Computed values

| crystal | space group | system | functional | calculated lowest direct band-gap energy E_dir [eV] | experimental value |
|---|---|---|---|---|---|
| ordered Ge0.1875Si0.8125 | Pm, no. 6 | - | PBE0@PBE | 1.890 | - |
| InS | - | 2D sheet | DFT-PBE | 1.687 | - |
| ScInTiSiO7 | P1 | - | DFT-PBEsol | 3.436 | - |
| ordered Sn0.5Ge0.5Se | Cmc21, no. 36 | (100) in-plane biaxial strain of +1.6% | DFT (LDA) | 0.407 | - |
| MoSSe | P-6m2, no. 187 | - | DFT (r2SCAN) | 0.863 | - |
| 19H-SiC | - | - | HSE06@PBE | 4.154 | SiC (cubic, F-43m): smallest direct gap = 6.0 eV (300 K) |
| Si2CN4 | Aea2, no. 41 | - | HSE06@PBE | 5.811 | - |
| Cd4SSe2Te | P3m1, no. 156 | (0001) in-plane biaxial strain of -0.5% | hybrid DFT (HSE06) | 0.602 | - |
| Sn4SiGe3N8 | P1, no. 1 | - | DFT-PBEsol | 1.508 | - |
| wurtzite MgO | P63mc | +3% biaxial strain in the (11-20) plane, other dimensions held | hybrid DFT (HSE06) | 4.806 | unstrained MgO (rock-salt, Fm-3m): band gap = 8.0 eV (approximate value) |
| Li2NbBiO6 | R-3 | -2% biaxial strain in the (11-20) plane | HSE06@PBE | 3.437 | - |
| Hf2TiSiO8 | I-4m2, no. 119 | - | hybrid DFT (HSE06) | 5.545 | - |